{"compound": "α-cristobalite SiO2(101) with 4.9 single silanols per nm²", "system": "surface O atom (bonded to Si, and to Si of the adsorbate; 0.3 Å below the adsorbate-free surface's top heavy atom) beside the adsorbed product of the step O-SiHMe(OEt)* + O3 → O-SiMe(OEt)(OOOH)* (earlier: SiHMe(OEt)2 binds at O-H and loses OEt as EtOH), coverage 0.61 per nm²", "method": "PBEsol ΔSCF on r2SCAN+rVV10 geometries", "remark": "its lab check passed, but had no case like this; the product may have lower forms", "O 1s core ionization energy (relative to the vacuum level of the surface with no adsorbate, calibrated using one experimental peak) [eV]": 538.05, "XPS chemical shift of O 1s from the substrate component [eV]": 0.11}
{"compound": "wurtzite beryllium oxide", "system": "vacancy-assisted diffusion of substitutional S on O sites, path: the lowest for long-range travel within one plane, charge +2", "method": "r2SCAN", "remark": "a rival form or path lies close; not checked against measurements", "activation energy for migration under hydrostatic strain, volume change -1.5% [eV]": 2.584, "activation energy for migration under hydrostatic strain, volume change +1.5% [eV]": 2.537, "migration energy at -2% biaxial strain in the (001) plane [eV]": 2.471, "migration energy at +2% biaxial strain in the (001) plane [eV]": 2.634, "Em under [100] uniaxial stress at -1% strain (most favourable orientation) [eV]": 2.460, "Em under [100] uniaxial stress at +1% strain (most favourable orientation) [eV]": 2.521}
{"compound": "corundum (alumina)", "system": "substitutional C on the Al site, total spin moment of 0 μB in the +1 charge state and 1 μB in the 0 charge state", "method": "r2SCAN", "mass-weighted atomic displacement between the relaxed +1 and 0 charge states [amu^½ Å]": 1.53, "largest atomic displacement between the +1 and 0 charge states [Å]": 0.21}
{"compound": "amorphous Ga-Zn-O with Ga:Zn = 5:1", "system": "O atom (bonded to 3 Ga at 1.83 to 2.00 Å), defect-free, melt-quenched sample 4", "method": "r2SCAN", "remark": "such values missed their lab check; a learned potential made the glass; the sign means little, as η is near 1", "¹⁷O QCC (C_Q) [MHz]": 4.33, "quadrupolar asymmetry parameter ηQ": 0.95}
{"compound": "silicon carbide", "space_group": "P63mc", "system": "(10-14) cleavage, 4H structure, cleavage across a 0.16 Å interplanar gap, exposing silicon on one face and carbon on the other", "method": "r2SCAN+rVV10 on r2SCAN geometries", "remark": "not checked against measurements", "critical stress σc for rigid cleavage, estimated at the r²SCAN peak-stress opening [GPa]": 75.4}
{"compound": "reactant-side complex (gas-phase ligand exchange, NbH3F2 + BH3 → NbH4F + BH2F)", "system": "spin singlet", "method": "ωB97M-V//ωB97X-D3(BJ)", "remark": "not checked against measurements", "H_rel (298 K, separated reactants as zero) [kJ/mol]": -148.1}
{"compound": "molybdenum mononitride", "space_group": "Pnma", "system": "bound Br–vacancy pair, with the vacancy on the N site,, Br coordination: 6 Mo + 8 N", "method": "r2SCAN+rVV10 on rescaled r2SCAN geometries", "remark": "not checked against measurements; the small cell strains the interstitial, raising its energy", "Eb of interstitial Br to the vacancy (no ZPE, Eb > 0 for attraction) [eV]": 4.18, "zero-point-corrected vacancy binding energy E_bind of interstitial Br (ZPE from r2SCAN, positive when binding is favorable) [eV]": 4.18}
{"compound": "disilicon dinitride oxide", "space_group": "Cmc21", "system": "O antisite on the N site, total magnetization (μB): 0 for q = -1, 1 for q = -2, metastable minimum for q = -2", "method": "HISS", "remark": "one charge is never the lowest (negative U); from an extrapolated curve; such values missed their lab check", "Franck–Condon energy EFC in final charge state -2, from the ground-state geometry of initial charge state -1 [eV]": 1.35, "Huang–Rhys factor for lattice relaxation after the charge-state change -1 → -2, evaluated in charge state -2": 38}
{"compound": "amorphous In-Ga-Zn oxide (In:Ga:Zn = 2:1:3)", "system": "O atom (bonded to 1 In, 1 Ga and 1 Zn; 2.80 Å from the defect) at an O vacancy (charge +2; the missing O was bonded to 2 In and 2 Zn; nearest metals In at 2.3 Å, In at 2.6 Å, Zn at 2.7 Å, Zn at 3.0 Å and Zn at 3.1 Å)", "method": "r2SCAN", "remark": "such values missed their lab check; a learned potential made the glass", "¹⁷O QCC (C_Q) [MHz]": 5.39, "quadrupolar asymmetry parameter ηQ": 0.61}
{"compound": "initially clean Mo(100) with 2.5 N atoms added per nm²", "system": "recoil ejection of N from the surface, N knocked outward at 0° to the surface normal, no atom higher, 5 N-Mo bonds to the substrate, 0.79 nm² supercell at 0 K", "method": "r2SCAN molecular dynamics", "remark": "this method missed its lab check on differences between elements' cohesive energies; r2SCAN probably overstates the slab's magnetism", "recoil energy threshold [eV]": 7.77, "threshold recoil energy normalized to the frozen-atom removal energy": 1.01}
{"compound": "a-In–Ga–Zn–O with cation ratio In:Ga:Zn = 5:1:6", "system": "Zn atom (bonded to 4 O; 3.12 Å from the defect) at interstitial H (charge -1; as H on metal; nearest metals Zn at 1.7 Å, Zn at 1.9 Å, In at 2.3 Å, Zn at 2.5 Å and Zn at 3.1 Å)", "method": "r2SCAN", "remark": "not checked against measurements; a learned potential made the glass; usually not the lowest form at this charge; includes a lasting rearrangement of the glass; without the cell's charged background, about 0.2 eV higher per unit of positive charge; with the core hole its sign may differ", "Zn 1s binding energy shift in the initial-state approximation, relative to the Zn mean in the pristine film [eV]": -0.15, "ΔEB(Zn 1s, initial state) with respect to the same site in the defect-free cell [eV]": -0.07}
{"compound": "tetragonal P42/nmc ZrO2 with Al substituting 3.12% of the cation sites and H substituting 1.56% of the anion sites", "system": "σ = 0, single SQS configuration, Zr31AlO63H", "method": "r2SCAN+rVV10", "cell volume per cation [Å3]": 33.36}
{"compound": "polar o-Hf0.5Zr0.5O2 co-doped on the cation sublattice with Al (6.25%) and P (6.25%)", "system": "σ = 0, single SQS configuration, Hf14Zr14Al2P2O64", "method": "r2SCAN+rVV10", "remark": "not checked against measurements", "mean optical dielectric constant": 4.65}
{"compound": "bare diamond(100), with symmetric dimers (2×1)", "system": "Cl atom (in CH2AlCl; bonded to Al) of reacted AlMe2Cl (split into CH2AlCl (on C), CH3 (on C) and H (on C)), coverage 0.99 per nm²", "method": "r2SCAN ΔSCF on r2SCAN+rVV10 geometries", "remark": "its lab check passed, but had no case like this; other products may be lower", "Cl 2p3/2 core ionization energy (relative to the vacuum level of the surface with no adsorbate, calibrated using one experimental peak) [eV]": 205.26}
{"compound": "pristine (111) facet of Ni", "system": "ordered monolayer of the phosphonic acid C12H27O3P (R-PO(OH)2 → RPO3H* + ½ H2, R = dodecyl), packing density 4.81 molecules/nm², 1 per supercell", "method": "optB88-vdW on rev-vdW-DF2 geometries", "remark": "this kind of calculation missed its lab check; such changes were mostly too negative; noisy by about 0.05 eV", "change in work function after coating (Δφ) [eV]": -1.25}
{"compound": "thermal ALD of HfSi on Si-terminated HfSi(210) (axes b < c < a) from Hf(CH3O)(MeCp)2(CH3), then SiCl4, then H2", "system": "doses: 10 Pa for 2 s then 100 Pa for 10 s then 100 Pa for 10 s, with 5 s purges", "method": "a mean-field microkinetic model on r2SCAN+rVV10//rev-vdW-DF2 (worse than guessing on published processes)", "remark": "this model missed its lab check; the model has no sink for the precursor's carbon, so any that stays limits growth; some by-products' volatility is assumed; no growth of HfSi, with solid HfO2 favoured; that may be false, as this functional puts deposition too far uphill; not yet steady", "net Hf deposition per ALD cycle at 400 °C [atoms/nm²]": 0.00, "net Si deposition per ALD cycle at 400 °C [atoms/nm²]": 0.011}
{"compound": "zirconium silicate", "space_group": "I41/amd", "system": "La–H defect pair (La_Zr–H_i), charge -1, spin 1/2, about C1 symmetry, nucleus: Si with 4 O at 1.59 to 1.68 Å, 3.94 Å from the atom with the most spin", "method": "PBEsol on HSE06 geometries", "remark": "this charge is never the stable one; the isotropic part lacks core polarization", "²⁹Si isotropic hf coupling (Axx + Ayy + Azz)/3 [MHz]": -5.08, "anisotropic ²⁹Si hyperfine constant b (A∥ = a + 2b) [MHz]": -0.30}
{"compound": "GaN (wurtzite), Zn content 16.7% and Hf content 16.7% of cation sites", "system": "film orientation (0001), biaxial strain -2%, one Ga32Zn8Hf8N48 SQS, switching path: uniform, via layered hexagonal", "method": "HSE06 on r2SCAN+rVV10 geometries", "remark": "not checked against measurements", "switching barrier Eb [meV per formula unit]": 475.5}
{"compound": "C49-TiSi2(021), Si-terminated, with one Si at 5.1 Å depth replaced by Pd", "system": "lattice parameters a < c < b", "method": "RPBE on rescaled rev-vdW-DF2 geometries", "remark": "the same calculation in rev-vdW-DF2 missed its lab check on pure metals; the real surface would probably be partly covered by its own adatoms", "Pd_Si defect formation energy with chemical potentials from solid Pd and solid Si [eV]": 0.04}
{"compound": "aqueous etch step in which H3PO4 breaks the Si-O bond of the Ga-silicate cluster Si(OH)3-OGa(OH)2(H2O)", "system": "3 extra explicit H2O, [etchant] = 1 M, associative pathway", "method": "ωB97M-V/C-PCM//B3LYP-D4", "remark": "this method missed its lab check; the metal has fewer neighbors than in many solids, so may react far more easily than its film; the metal may hold too few waters; forms with a further bridge, which can be much lower, were left out", "log10(k_Eyring/s⁻¹) per bond at 25 °C with 1 mol/L etchant": 0.6}
{"compound": "glassy In2O3", "system": "In atom (bonded to 5 O; to 6 O without the defect; 2.18 Å from the defect) at an O vacancy (charge 0; the missing O was bonded to 4 In; nearest metals In at 1.8 Å, In at 1.9 Å, In at 2.2 Å, In at 2.9 Å and In at 3.5 Å)", "method": "LAK on r2SCAN geometries", "remark": "such values missed their lab check, which had only other elements; a learned potential made the glass; it may ionize in a larger cell", "C_Q (e²qQ/h) of ¹¹⁵In [MHz]": -196}
{"compound": "zinc blende GaN with Be on 8.33% of the cation sites and Zr on 8.33% of the cation sites", "system": "stress-free, one quasi-random Ga40Be4Zr4N48 cell", "method": "PBEsol", "remark": "not checked against measurements", "relative energy (wurtzite phase = 0) [meV per formula unit]": 6.7}
{"compound": "SiH2Cl2* → SiHCl2* + H* over Si-terminated NbSi2(10-12) in the presence of 3.9 N(CH3)2 per nm²", "system": "slab cell with a surface area of 1.53 nm²", "method": "r2SCAN+rVV10//rev-vdW-DF2", "remark": "the same calculation in rev-vdW-DF2 missed its lab check on clean surfaces' barriers; the surface itself rearranges; the layer rearranges into a higher form than its reference, and a lower one may exist; getting through the layer probably has a higher barrier", "activation energy of the reverse reaction from the separately adsorbed products [eV]": 0.35, "apparent activation energy relative to the gas-phase reactant [eV]": -0.25}
{"compound": "amorphous In-Zn oxide (In:Zn = 2:1)", "system": "O atom (bonded to 2 In and 2 Zn at 1.90 to 2.34 Å), defect-free, quenched sample 7", "method": "HSE06 on r2SCAN geometries", "remark": "such values missed their lab check; a learned potential made the glass", "¹⁷O QCC (C_Q) [MHz]": -1.72}